## 4H-SiC covered by amorphous Hf₀.₉Tm₀.₁O₁.₉₅
r²SCAN with hybrid band edges results
remark: a learned potential made the glass; 4f levels left out
hole barrier: 2.271 eV

## TiAlN₂(001) [P4/mmm] [rock salt (100)] contact to SrTiN₂(001) [P4/nmm]
r²SCAN+rVV10 with HSE06 band edges results
remark: this method failed a lab check: a barrier's change between two metals on one substrate
electron barrier: 0.13 eV
hole barrier: 1.78 eV

## Nb(110) contact to 1L GaSe
r²SCAN+rVV10 with HSE06 band edges results
remark: the sheet didn't stay whole; this method failed a lab check: a barrier's change between two contacts, against spectra
electron barrier: 1.371 eV
hole barrier: 1.617 eV

## Cu₂CdGeTe₄(001) [I4̄2m] on top of ZnTe(100) [F4̄3m]
r²SCAN+rVV10 results
work of separation: 0.93 J/m²
shortest distance across: 2.55 Å
interface dipole: -0.55 eV

## interface between Cu(111) and Sr-terminated SrSnO₃(010)
r²SCAN+rVV10 with HSE06 band edges results
electron barrier: 0.61 eV

## ZrC(100) [Fm3̄m] on top of Cu₂ZnSiTe₄(001) [I4̄2m]
r²SCAN+rVV10 results
shortest distance across: 1.92 Å
interface dipole: -0.37 eV

## Bi in place of Ge or Si at the interface of NiSi0.5Ge0.5(010) on Si0.5Ge0.5(001), 1.62×10¹⁴ per cm²
DFT (r2SCAN) results
remark: the reference site may not be converged; an idealized interface; this method failed its lab check
segregation energy (from the interior of Si0.5Ge0.5): -0.96 eV
segregation energy (from the interior of NiSi0.5Ge0.5): -1.02 eV
partition energy (inside NiSi0.5Ge0.5 less inside Si0.5Ge0.5): 0.06 eV

## R-3m HgIn(11-20) on F-43m BP(100)
r²SCAN+rVV10 results
shortest distance across: 2.32 Å
interface dipole: -1.35 eV